Relaxed structures from a DFT study of Sn on Ga's site at the Ga core of the 30° Shockley partial in GaAs (F-43m)

They can include metastable forms and reference structures, such as a clean host or a free molecule. Learned potentials proposed many of the starting structures, and made any amorphous part.

The defect in the perfect supercell (As288Ga287Sn, charge -1), relaxed in r2SCAN:
576
Lattice="20.8284 -19.6372 0 20.8284 19.6372 0 0 0 16.0337" pbc="T T T"
As 20.826 -17.182 0.004
Ga 23.138 -16.366 0.004
As 16.196 -13.902 0.004
As 23.136 -13.911 0.005
Ga 18.511 -13.088 0.004
Ga 25.449 -13.095 0.006
As 11.568 -10.632 0.002
As 18.509 -10.634 0.004
As 25.447 -10.641 0.006
Ga 13.882 -9.815 0.003
Ga 20.824 -9.818 0.005
Ga 27.763 -9.822 0.006
As 13.882 -7.361 0.002
As 20.818 -7.364 0.005
As 27.713 -7.365 0.032
Ga 9.255 -6.542 0.001
Ga 16.196 -6.544 0.003
Ga 23.131 -6.547 0.009
As 9.256 -4.088 0.002
As 16.199 -4.09 0.003
As 23.142 -4.092 0.007
As 30.089 -4.095 0.013
As 37.045 -4.111 0.018
Ga 4.626 -3.272 0.002
Ga 11.57 -3.27 0.002
Ga 18.515 -3.274 0.003
Ga 25.459 -3.277 0.008
As 4.627 -0.818 0.002
As 11.571 -0.817 0.002
As 18.515 -0.82 0.001
As 25.459 -0.82 0.005
As 32.38 -0.764 0.032
As 39.342 -0.818 0.001
Ga 6.94 0 0.003
Ga 13.885 0.001 0.002
Ga 20.83 -0.001 0.002
Ga 27.775 -0.001 0.008
Ga 34.713 0.009 0.005
As 6.941 2.452 0.003
As 13.886 2.453 0.002
As 20.829 2.453 0
As 27.771 2.456 0.005
As 34.712 2.465 0.006
Ga 9.256 3.274 0.003
Ga 16.202 3.27 0.002
Ga 23.144 3.272 0.001
Ga 30.081 3.285 0.008
Ga 37.026 3.281 0.005
As 9.256 5.725 0.001
As 16.203 5.719 0.001
As 23.142 5.727 -0.001
As 30.081 5.738 0.004
Ga 11.577 6.545 0.009
Ga 25.456 6.546 0.001
Ga 32.397 6.551 0.003
As 11.595 8.988 0.018
As 25.456 9.001 -0.001
Ga 27.768 9.823 0.001
As 20.836 12.272 0
As 27.77 12.277 0
Ga 23.144 13.091 0.001
As 23.142 15.546 0.001
Ga 18.515 16.358 0.008
Ga 20.824 19.636 0.003
Ga 30.02 -6.559 0.091
Ga 32.389 -3.208 0.091
Ga 33.61 -6.585 1.88
Ga 19.667 -16.365 2.007
As 19.665 -13.91 2.008
As 26.612 -13.91 2.008
Ga 15.039 -13.086 2.009
Ga 21.979 -13.093 2.009
As 15.039 -10.632 2.008
As 21.977 -10.639 2.01
As 28.925 -10.637 2.008
Ga 10.411 -9.815 2.006
Ga 17.353 -9.816 2.008
Ga 24.291 -9.822 2.011
Ga 31.241 -9.815 2.001
As 10.413 -7.36 2.005
As 17.351 -7.362 2.008
As 24.268 -7.368 2.023
As 31.262 -7.362 2.032
Ga 12.726 -6.543 2.006
Ga 19.665 -6.546 2.01
Ga 26.575 -6.548 2.029
As 5.785 -4.089 2.006
As 12.727 -4.089 2.006
As 19.671 -4.093 2.008
As 26.611 -4.091 2.016
As 33.56 -4.111 2.032
Ga 8.099 -3.27 2.006
Ga 15.042 -3.272 2.007
Ga 21.986 -3.274 2.011
Ga 28.932 -3.277 2.014
Ga 35.866 -3.274 2
As 1.156 -0.819 2.007
As 8.099 -0.817 2.007
As 15.043 -0.819 2.006
As 21.987 -0.82 2.007
As 28.926 -0.817 2.016
As 35.868 -0.817 2.007
Ga 3.469 0 2.007
Ga 10.414 0.002 2.007
Ga 17.359 -0.003 2.006
Ga 24.302 -0.002 2.009
Ga 31.23 0.037 2.029
Ga 38.182 -0.002 2.004
As 17.36 2.449 2.004
As 3.47 2.455 2.008
As 10.415 2.455 2.007
As 24.301 2.453 2.006
As 31.234 2.485 2.022
As 38.182 2.455 2.007
Ga 5.784 3.274 2.007
Ga 12.731 3.272 2.008
Ga 19.672 3.273 2.004
Ga 26.615 3.273 2.009
Ga 33.555 3.281 2.011
As 12.732 5.721 2.009
As 19.673 5.726 2.001
As 26.613 5.728 2.006
As 33.554 5.736 2.009
Ga 8.1 6.547 2.004
Ga 21.985 6.545 2.003
Ga 15.04 6.563 1.992
Ga 28.925 6.553 2.008
As 15.031 9.014 1.973
As 21.986 8.999 2.001
As 28.926 9.006 2.006
Ga 17.345 9.826 1.998
Ga 24.298 9.819 2.003
As 17.338 12.278 1.973
As 24.304 12.274 2.003
Ga 19.653 13.088 1.992
Ga 26.614 13.095 2.005
As 19.677 15.544 2.009
Ga 21.986 16.363 2.008
As 20.825 -17.183 4.011
Ga 23.139 -16.364 4.011
As 16.195 -13.909 4.012
As 23.14 -13.91 4.012
Ga 18.508 -13.092 4.012
Ga 25.455 -13.09 4.012
As 11.567 -10.632 4.011
As 18.508 -10.637 4.013
As 25.454 -10.636 4.014
Ga 13.881 -9.815 4.012
Ga 20.822 -9.819 4.014
Ga 27.77 -9.816 4.012
As 13.88 -7.361 4.011
As 20.813 -7.365 4.018
As 27.768 -7.362 4.015
Ga 30.093 -6.551 4.022
Ga 9.258 -6.542 4.009
Ga 16.193 -6.544 4.011
Ga 23.125 -6.547 4.024
As 9.257 -4.088 4.01
As 16.198 -4.091 4.011
As 23.141 -4.092 4.017
As 30.087 -4.093 4.022
As 37.026 -4.096 4.007
Ga 4.628 -3.271 4.011
Ga 11.571 -3.27 4.011
Ga 18.514 -3.276 4.011
Ga 25.459 -3.273 4.019
Ga 32.406 -3.28 4.022
As 4.628 -0.817 4.011
As 11.572 -0.817 4.011
As 18.516 -0.824 4.008
As 25.455 -0.818 4.017
As 32.395 -0.818 4.015
As 39.339 -0.82 4.01
Ga 6.942 0.003 4.011
Ga 13.887 0 4.011
Ga 20.83 -0.002 4.011
Ga 27.771 -0.003 4.019
Ga 34.709 -0.002 4.012
As 6.943 2.457 4.011
As 13.888 2.452 4.011
As 20.83 2.452 4.008
As 27.769 2.455 4.016
As 34.71 2.456 4.013
Ga 9.258 3.277 4.01
Ga 16.201 3.274 4.004
Ga 23.144 3.271 4.01
Ga 30.078 3.289 4.024
Ga 37.024 3.272 4.012
As 9.258 5.73 4.01
As 16.2 5.727 3.994
As 23.144 5.725 4.006
As 30.079 5.741 4.016
Ga 18.514 6.547 4.003
Ga 25.457 6.546 4.009
Ga 11.574 6.551 4.01
Ga 32.395 6.551 4.013
As 11.574 9.003 4.007
As 18.513 9 3.997
As 25.457 9.001 4.007
Ga 13.894 9.824 3.988
Ga 20.826 9.818 4.003
Ga 27.768 9.824 4.008
As 13.88 12.276 3.95
As 20.827 12.273 3.994
As 27.774 12.278 4.007
Ga 16.196 13.081 3.988
Ga 23.14 13.091 4.003
As 23.146 15.546 4.01
Ga 18.509 16.36 4.009
Ga 20.824 19.635 4.01
Ga 19.667 -16.366 6.015
As 19.667 -13.91 6.016
As 26.614 -13.908 6.016
Ga 15.037 -13.091 6.016
Ga 21.982 -13.092 6.016
As 15.037 -10.636 6.016
As 21.981 -10.637 6.017
As 28.93 -10.634 6.017
Ga 10.411 -9.813 6.015
Ga 17.35 -9.819 6.016
Ga 24.297 -9.818 6.018
As 10.412 -7.359 6.015
As 17.345 -7.364 6.017
As 24.296 -7.364 6.02
As 31.246 -7.364 6.026
Ga 33.567 -6.554 5.958
Ga 12.725 -6.542 6.015
Ga 19.657 -6.546 6.018
Ga 26.616 -6.549 6.021
As 5.787 -4.088 6.014
As 12.727 -4.089 6.015
As 19.669 -4.092 6.017
As 26.617 -4.093 6.023
As 33.557 -4.096 6.026
Ga 8.1 -3.27 6.015
Ga 15.042 -3.272 6.016
Ga 21.984 -3.273 6.019
Ga 28.938 -3.281 6.032
Ga 35.871 -3.281 6.014
As 1.156 -0.818 6.014
As 8.1 -0.816 6.014
As 15.044 -0.82 6.015
As 21.984 -0.819 6.017
As 28.929 -0.822 6.023
As 35.867 -0.821 6.016
Ga 3.469 0.001 6.015
Ga 10.414 0.003 6.014
Ga 17.36 -0.005 6.01
Ga 24.299 0 6.019
Ga 31.244 -0.003 6.021
Ga 38.18 -0.004 6.015
As 17.361 2.446 6.004
As 3.47 2.456 6.015
As 10.415 2.456 6.014
As 24.298 2.455 6.016
As 31.238 2.457 6.019
As 38.182 2.454 6.016
Ga 5.785 3.275 6.015
Ga 12.73 3.274 6.014
Ga 19.673 3.271 6.011
Ga 26.612 3.273 6.018
Ga 33.553 3.274 6.017
As 12.731 5.726 6.013
As 19.674 5.724 6.006
As 26.612 5.729 6.015
As 33.552 5.73 6.016
Ga 8.101 6.55 6.015
Ga 15.048 6.541 6.001
Ga 21.987 6.544 6.009
Ga 28.921 6.559 6.016
As 15.047 8.992 5.994
As 21.988 8.998 6.005
As 28.924 9.011 6.015
Ga 10.421 9.819 6.014
Ga 17.359 9.816 6.003
Ga 24.3 9.819 6.01
As 17.365 12.271 5.993
As 24.308 12.273 6.003
Ga 19.676 13.088 6
Ga 26.618 13.095 6.009
As 19.672 15.545 6.012
Ga 21.984 16.363 6.013
As 13.9 12.262 7.944
As 20.826 -17.183 8.019
Ga 23.14 -16.364 8.019
As 16.195 -13.909 8.02
As 23.14 -13.909 8.02
Ga 18.509 -13.092 8.019
Ga 25.455 -13.09 8.021
As 11.567 -10.631 8.019
As 18.508 -10.637 8.019
As 25.456 -10.636 8.021
Ga 13.881 -9.815 8.019
Ga 20.822 -9.82 8.02
Ga 27.773 -9.817 8.023
As 13.88 -7.361 8.02
As 20.815 -7.365 8.018
As 27.771 -7.363 8.027
Ga 30.099 -6.56 8.045
Ga 9.254 -6.542 8.018
Ga 16.193 -6.544 8.021
Ga 23.127 -6.547 8.016
As 9.256 -4.089 8.019
As 16.198 -4.09 8.02
As 23.141 -4.092 8.022
As 30.094 -4.098 8.039
As 37.03 -4.095 8.02
Ga 4.628 -3.27 8.018
Ga 11.57 -3.271 8.019
Ga 18.513 -3.273 8.02
Ga 25.46 -3.275 8.026
Ga 32.416 -3.283 8.045
As 4.629 -0.816 8.018
As 11.571 -0.818 8.018
As 18.514 -0.819 8.019
As 25.457 -0.819 8.022
As 32.397 -0.82 8.027
As 39.34 -0.82 8.019
Ga 6.942 0.003 8.018
Ga 13.886 0 8.018
Ga 20.828 0 8.021
Ga 27.773 -0.003 8.026
Ga 34.711 -0.004 8.023
As 6.943 2.456 8.019
As 13.887 2.452 8.018
As 20.828 2.454 8.018
As 27.77 2.455 8.021
As 34.71 2.455 8.021
Ga 9.257 3.276 8.019
Ga 16.206 3.257 8.007
Ga 23.142 3.273 8.02
Ga 30.079 3.287 8.015
Ga 37.024 3.272 8.02
As 9.258 5.729 8.02
As 16.212 5.704 7.995
As 23.142 5.728 8.016
As 30.079 5.74 8.017
Ga 11.576 6.546 8.019
Ga 18.519 6.542 8.01
Ga 25.455 6.547 8.018
Ga 32.395 6.551 8.019
As 11.575 8.998 8.02
As 18.52 8.996 8.007
As 25.456 9.002 8.016
Ga 13.894 9.81 7.996
Ga 20.832 9.815 8.009
Ga 27.767 9.825 8.019
As 20.854 12.27 7.995
As 27.769 12.278 8.017
Ga 16.21 13.085 7.996
Ga 23.158 13.092 8.006
As 23.145 15.547 8.017
Ga 18.514 16.36 8.019
Ga 20.825 19.636 8.019
Ga 19.667 -16.365 10.024
As 19.666 -13.91 10.023
As 26.612 -13.91 10.024
Ga 15.04 -13.086 10.023
Ga 21.979 -13.093 10.023
As 15.039 -10.632 10.023
As 21.977 -10.639 10.023
As 28.928 -10.638 10.028
Ga 10.41 -9.814 10.023
Ga 17.353 -9.816 10.024
Ga 24.292 -9.822 10.024
As 10.411 -7.36 10.023
As 17.351 -7.362 10.024
As 24.274 -7.368 10.018
Ga 26.582 -6.551 10.015
Ga 33.611 -6.586 9.98
Ga 12.724 -6.543 10.024
Ga 19.666 -6.545 10.024
As 5.785 -4.089 10.023
As 12.727 -4.089 10.024
As 19.67 -4.091 10.024
As 26.616 -4.095 10.028
Ga 8.098 -3.271 10.023
Ga 15.041 -3.271 10.024
Ga 21.986 -3.274 10.026
Ga 35.868 -3.278 10.025
As 1.159 -0.817 10.022
As 8.099 -0.818 10.023
As 15.042 -0.818 10.024
As 21.986 -0.819 10.025
As 28.931 -0.82 10.028
As 35.871 -0.819 10.027
Ga 3.47 0.001 10.022
Ga 10.413 0 10.022
Ga 17.358 -0.001 10.023
Ga 24.302 -0.002 10.027
Ga 31.236 0.031 10.015
Ga 38.183 -0.002 10.026
As 3.47 2.455 10.023
As 10.413 2.452 10.022
As 17.358 2.451 10.021
As 24.3 2.454 10.024
As 31.236 2.48 10.017
As 38.183 2.455 10.024
Ga 5.785 3.274 10.024
Ga 12.728 3.271 10.022
Ga 19.671 3.272 10.021
Ga 26.614 3.273 10.025
Ga 33.555 3.281 10.023
As 12.73 5.721 10.022
As 19.671 5.726 10.019
As 26.612 5.729 10.023
As 33.554 5.736 10.023
Ga 8.1 6.546 10.026
Ga 15.056 6.513 9.994
Ga 21.984 6.546 10.02
Ga 28.924 6.552 10.023
As 15.06 8.952 9.982
As 21.986 9 10.018
As 28.925 9.006 10.022
Ga 10.417 9.82 10.025
Ga 17.362 9.814 10.011
Ga 24.298 9.82 10.02
As 17.407 12.271 9.982
As 24.302 12.274 10.019
Ga 19.705 13.089 9.994
Ga 26.612 13.095 10.022
As 19.676 15.546 10.022
Ga 21.986 16.365 10.022
As 31.258 -7.368 10.052
As 33.564 -4.106 10.053
Ga 28.939 -3.282 10.051
As 14.086 12.13 11.866
As 20.826 -17.183 12.028
Ga 23.138 -16.367 12.027
As 16.198 -13.9 12.027
As 23.135 -13.914 12.027
Ga 18.512 -13.086 12.028
Ga 25.448 -13.099 12.028
As 11.568 -10.632 12.027
As 18.51 -10.633 12.028
As 25.443 -10.646 12.028
Ga 13.882 -9.815 12.028
Ga 20.825 -9.817 12.028
Ga 27.755 -9.827 12.027
As 13.882 -7.361 12.028
As 20.82 -7.363 12.029
As 27.712 -7.375 12.014
Ga 9.254 -6.542 12.027
Ga 16.196 -6.544 12.028
Ga 23.134 -6.547 12.031
As 9.256 -4.089 12.027
As 16.199 -4.09 12.028
As 23.143 -4.092 12.031
As 37.03 -4.095 12.034
Ga 4.626 -3.272 12.027
Ga 11.57 -3.27 12.028
Ga 18.514 -3.273 12.029
Ga 25.461 -3.277 12.032
As 4.627 -0.818 12.027
As 11.57 -0.817 12.028
As 18.515 -0.82 12.028
As 25.46 -0.82 12.03
As 32.389 -0.758 12.013
As 39.345 -0.817 12.028
Ga -0.002 -0.002 12.026
Ga 6.94 0 12.027
Ga 13.885 0.001 12.028
Ga 20.83 -0.001 12.028
Ga 27.776 -0.002 12.032
Ga 34.715 0.018 12.027
As 6.941 2.452 12.028
As 13.886 2.453 12.027
As 20.829 2.454 12.026
As 27.771 2.455 12.03
As 34.716 2.471 12.028
Ga 9.256 3.271 12.026
Ga 16.201 3.273 12.025
Ga 23.143 3.272 12.027
Ga 30.083 3.282 12.03
Ga 37.03 3.283 12.028
As 9.256 5.722 12.029
As 16.198 5.723 12.022
As 23.142 5.727 12.025
As 30.081 5.736 12.028
Ga 11.572 6.548 12.028
Ga 18.511 6.545 12.021
Ga 25.455 6.547 12.027
Ga 32.397 6.551 12.028
As 11.575 8.998 12.034
As 18.515 8.999 12.02
As 25.455 9.002 12.025
Ga 13.932 9.721 12.009
Ga 20.826 9.821 12.021
Ga 27.767 9.823 12.026
As 20.83 12.275 12.021
As 27.77 12.277 12.026
Ga 16.306 13.079 12.008
Ga 23.141 13.09 12.024
As 23.143 15.546 12.026
Ga 18.511 16.361 12.028
Ga 30.036 -6.583 12.06
As 30.103 -4.104 12.051
Ga 32.417 -3.211 12.06
Sn 33.012 -6.162 13.086
Ga 19.679 -16.349 14.033
As 19.673 -13.898 14.033
As 26.59 -13.933 14.034
Ga 15.04 -13.087 14.033
Ga 21.985 -13.086 14.033
As 28.887 -10.685 14.031
As 15.039 -10.632 14.032
As 21.981 -10.634 14.033
Ga 10.411 -9.814 14.031
Ga 17.353 -9.816 14.033
Ga 24.295 -9.819 14.034
As 10.412 -7.36 14.031
As 17.351 -7.362 14.033
As 24.284 -7.364 14.038
Ga 12.726 -6.542 14.032
Ga 19.665 -6.546 14.034
Ga 26.597 -6.549 14.036
As 5.785 -4.089 14.031
As 12.727 -4.089 14.032
As 19.671 -4.092 14.033
As 26.615 -4.094 14.039
Ga 8.098 -3.271 14.031
Ga 15.042 -3.271 14.032
Ga 21.987 -3.274 14.034
Ga 28.933 -3.277 14.036
As 1.152 -0.822 14.032
As 8.099 -0.817 14.032
As 15.043 -0.818 14.032
As 21.987 -0.82 14.033
As 28.931 -0.818 14.038
As 35.901 -0.765 14.031
Ga 3.464 -0.007 14.032
Ga 10.413 0.002 14.032
Ga 17.358 -0.001 14.031
Ga 24.303 -0.002 14.034
Ga 31.24 0.019 14.036
Ga 38.205 0.036 14.031
As 3.461 2.445 14.032
As 10.413 2.454 14.032
As 17.358 2.452 14.03
As 24.301 2.453 14.032
As 31.238 2.471 14.038
As 38.197 2.483 14.033
Ga 5.773 3.257 14.033
Ga 12.728 3.275 14.031
Ga 19.671 3.274 14.03
Ga 26.615 3.273 14.033
Ga 33.555 3.28 14.034
As 12.73 5.725 14.033
As 19.67 5.727 14.027
As 26.613 5.729 14.031
As 33.554 5.735 14.033
Ga 8.072 6.513 14.031
Ga 15.047 6.544 14.035
Ga 21.983 6.547 14.028
Ga 28.925 6.552 14.032
As 21.984 9.001 14.027
As 28.925 9.006 14.031
Ga 17.352 9.82 14.021
Ga 24.296 9.819 14.029
As 24.3 12.274 14.029
Ga 19.672 13.086 14.035
Ga 26.612 13.094 14.03
As 19.671 15.543 14.033
Ga 21.98 16.36 14.031
As 31.009 -7.509 14.133
As 33.613 -3.824 14.133
Ga 35.95 -3.208 14.066
As 15.045 8.987 14.054
Ga 10.379 9.72 14.066
As 17.368 12.273 14.054
As 13.753 12.366 15.787
Ga 18.514 6.549 16.032
As 18.511 9.001 16.03
Ga 20.823 9.817 16.031
Ga 13.882 9.942 16.021
Ga 16.08 13.052 16.021
